DFT results

crystal, case, functional, remark, quadrupole coupling C_Q of ¹⁷O [MHz], field-gradient asymmetry η
amorphous InGaZnO4 of low density (4.75 g/cm³), "O atom (bonded to 1 In and 2 Zn; 2.76 Å from the defect) at an O vacancy holding one H (charge +1; as H on metal; the missing O was bonded to 1 Ga and 3 Zn; nearest metals Ga at 1.7 Å, Zn at 2.0 Å, Zn at 2.3 Å, Zn at 2.6 Å and Ga at 3.8 Å)", r2SCAN, such values missed their lab check; a learned potential made the glass, 5.71, 0.54